Simulation summary

tetragonal Pd3Zn2In [P4/mmm], -1.2% uniaxial strain along [100] by DFT-r2SCAN -> lattice parameter c 9.902 angstrom, calculated density 10.31 g/cm^3, mean nearest-neighbour distance 2.673 angstrom, shortest center-to-vertex distance in the Pd coordination polyhedron 2.637 angstrom, longest center-to-vertex distance in the Pd coordination polyhedron 3.075 angstrom, average transverse strain 0.586 %
rhombohedral Al3B4N7 [R3m], -0.5% uniaxial strain along [11-20] by DFT-r2SCAN -> lattice parameter c 48.27 angstrom, calculated density 3.365 g/cm^3, mean nearest-neighbour distance 1.617 angstrom, shortest center-to-vertex distance in the B coordination polyhedron 1.520 angstrom, longest center-to-vertex distance in the B coordination polyhedron 1.717 angstrom, average transverse strain 0.116 %
tetragonal BaCa2NP [P4/mmm], at 3 GPa by DFT-r2SCAN (remark: doubtful) -> lattice parameter c 5.237 angstrom
rhombohedral Hf2InN [R-3m], +1% uniaxial strain along [11-20] by DFT-r2SCAN -> lattice parameter c 22.21 angstrom, calculated density 12.04 g/cm^3, mean nearest-neighbour distance 2.447 angstrom, shortest center-to-vertex distance in the N coordination polyhedron 2.234 angstrom, longest center-to-vertex distance in the N coordination polyhedron 2.246 angstrom, average transverse strain -0.249 %